Computed values

adsorbed SiH3N(CH3)2 on Si-terminated Mo3Si(110) carrying 5.9 pre-adsorbed I per nm², supercell area of 1.35 nm² / RPBE//rev-vdW-DF2 (remark: the same calculation in rev-vdW-DF2 missed its lab check on clean surfaces) / Ead (negative = bound): 0.16 eV
CH4 adsorbed on bare Ru(10-10), coverage 1.09 per nm², intact / vdW-DF2 (remark: the same calculation in r2SCAN+rVV10 missed its lab check) / energy of adsorption, negative when adsorption is favorable: -0.15 eV
Si2Cl6 adsorbed on bare monoclinic HfO2(001), coverage 0.95 per nm², intact / r²SCAN+rVV10 (remark: not checked against measurements; the surface is metastable, as it has a lower form; at best metastable, as a reacted form is lower in r2SCAN+rVV10) / energy of adsorption, negative when adsorption is favorable: -3.06 eV
SiH4 adsorbed on Mo(321) precovered with 10.8 F per nm², 1.11 nm² cell / RPBE//rev-vdW-DF2 (remark: the same calculation in rev-vdW-DF2 missed its lab check on clean surfaces; the layer rearranges into a higher form than its reference, and a lower one may exist; an adsorbed state may be short-lived; it may split as it lands) / Ead (negative = bound): 0.15 eV
B2H6 adsorbed on bare In0.5Ga0.5As(110), coverage 0.69 per nm², intact / RPBE-D3//r²SCAN+rVV10 (remark: the same calculation in r2SCAN+rVV10 missed its lab check; the alloy is an ordered stand-in) / energy of adsorption, negative when adsorption is favorable: -0.24 eV
BCl3 on hydroxylated monoclinic ZrO2(001) with 7.5 bridging OH per nm², molecular adsorption, coverage 0.93 nm⁻² / r²SCAN+rVV10 (remark: not checked against measurements) / energy of adsorption, negative when adsorption is favorable: -1.99 eV
Ni(Me-amd)2 adsorbed on Ni/Si-terminated NiSi(111) precovered with 5.2 Cl per nm², 1.54 nm² cell, Me-amd: N,N'-dimethylacetamidinate / optB88-vdW//rev-vdW-DF2 (remark: the same calculation in rev-vdW-DF2 missed its lab check on clean surfaces; the layer rearranges into a higher form than its reference, and a lower one may exist; the search may have missed a lower arrangement of the layer) / Ead (negative = bound): -4.04 eV / ΔE_ads relative to the clean surface (positive = weaker adsorption): 0.92 eV
CH3C(CH2)CH3 on the Hf/N-terminated (100) surface of HfN / optB88-vdW//rev-vdW-DF2 (remark: the same calculation in rev-vdW-DF2 missed its lab check) / Ead (negative = bound): -1.10 eV / formation energy referenced to gas-phase CH4 and H2: 2.16 eV
SiMe3(NMe2) adsorbed on hydroxylated α-Al2O3(1-102), with 4.1 terminal OH and 4.1 bridging OH per nm², molecular adsorption, coverage 0.82 nm⁻² / rev-vdW-DF2//r²SCAN+rVV10 (remark: not checked against measurements) / energy of adsorption, negative when adsorption is favorable: -0.74 eV
Si(OEt)4 adsorbed on hydroxylated bixbyite In2O3(111), with 3.4 bridging OH per nm², molecular adsorption, coverage 0.56 nm⁻² / HSE06-D3//r²SCAN+rVV10 (remark: not checked against measurements) / energy of adsorption, negative when adsorption is favorable: -1.96 eV
MeCp-precovered Rh(111) (1.9 ligands/nm²) with adsorbed H2O2, supercell area of 1.57 nm² / optB88-vdW//rev-vdW-DF2 (remark: the same calculation in rev-vdW-DF2 missed its lab check on clean surfaces) / Ead (negative = bound): -0.77 eV
pyridine adsorbed on bare rutile GeO2(110), molecular adsorption, coverage 0.93 nm⁻² / r²SCAN+rVV10 (remark: depends on the slab's thickness) / energy of adsorption, negative when adsorption is favorable: -1.97 eV
B2H6 adsorbed on bare Al(111), coverage 0.91 per nm², intact / rev-vdW-DF2 (remark: the same calculation in r2SCAN+rVV10 missed its lab check) / energy of adsorption, negative when adsorption is favorable: -0.23 eV
iPrOH adsorbed on hydroxylated wurtzite ZnO(0001), with 5.6 bridging OH per nm², molecular adsorption, coverage 0.92 nm⁻² / ωB97M-V//r²SCAN+rVV10 (remark: not checked against measurements; the slab has an unscreened polarization field; at best metastable, as a reacted form is lower in r2SCAN+rVV10; a bond of the surface opens) / energy of adsorption, negative when adsorption is favorable: -1.20 eV
SiH2(NHtBu)2 adsorbed on bare GaAs(110), molecular adsorption, coverage 0.55 nm⁻² / r²SCAN+rVV10 (remark: this method missed its lab check) / energy of adsorption, negative when adsorption is favorable: -1.19 eV
adsorbed atomic I on Si-terminated NbSi2(10-12) precovered with CH3 at 7.8 × 10¹⁴ cm⁻², supercell area of 1.53 nm² / optB88-vdW//rev-vdW-DF2 (remark: the same calculation in rev-vdW-DF2 missed its lab check on clean surfaces; the surface itself rearranges; may include a further rebuilding of the surface) / Ead (negative = bound): -2.71 eV / ΔE_ads relative to the clean surface (positive = weaker adsorption): 0.06 eV
HfCp(NMe2)3 adsorbed on bare hexagonal La2O3(0001), molecular adsorption, coverage 0.83 nm⁻² / r²SCAN+rVV10 (remark: not checked against measurements) / energy of adsorption, negative when adsorption is favorable: -2.21 eV
H2O2(ads) on Ir(111) with an initial EtCp coverage of 1.9 per nm², supercell area of 1.61 nm² / RPBE//rev-vdW-DF2 (remark: the same calculation in rev-vdW-DF2 missed its lab check on clean surfaces) / Ead (negative = bound): 0.17 eV
CoCp2 adsorbed on Si(111), with one Cl on each top Si atom, molecular adsorption, coverage 0.87 nm⁻² / r²SCAN+rVV10 (remark: not checked against measurements; the gap nearly closes, so it's sensitive to the cell and method) / energy of adsorption, negative when adsorption is favorable: -0.82 eV
CH3 adsorbed on Al-terminated θ-CuAl2(001) precovered with 2.2 dimethylaminopropoxide groups per square nanometre, 1.83 nm² cell, dmap: 1-dimethylamino-2-propoxide / rev-vdW-DF2 (remark: this method missed its lab check on clean surfaces; the surface itself rearranges) / Ead (negative = bound): -2.18 eV
TaBr5 adsorbed on Si-terminated TaSi2(10-12) precovered with 13.8 H per nm², 1.53 nm² cell / optB88-vdW//rev-vdW-DF2 (remark: the same calculation in rev-vdW-DF2 missed its lab check on clean surfaces; it may split as it lands) / Ead (negative = bound): -1.25 eV
HI(ads) on Si-terminated t-MoSi2(112) (I precoverage = 5.6 nm⁻²), supercell area of 1.24 nm² / r²SCAN+rVV10//rev-vdW-DF2 (remark: the same calculation in rev-vdW-DF2 missed its lab check on clean surfaces; the surface itself rearranges; the search may have missed a lower arrangement of the layer) / Ead (negative = bound): -0.26 eV
Al(EtCp)Cl2 adsorbed on Al-terminated NiAl(100) / RPBE//rev-vdW-DF2 (remark: the same calculation in rev-vdW-DF2 missed its lab check; an adsorbate's ring lies on the surface, and has nearly left its metal) / Ead (negative = bound): -1.61 eV / formation energy referenced to solid Al and gas-phase CH4, HCl and H2: 4.30 eV
NH2 adsorbed on a bare IrO2(110) slab, molecular adsorption, coverage 0.83 nm⁻² / r²SCAN+rVV10 (remark: this method missed its lab check; the thin slab distorts) / energy of adsorption, negative when adsorption is favorable: -3.26 eV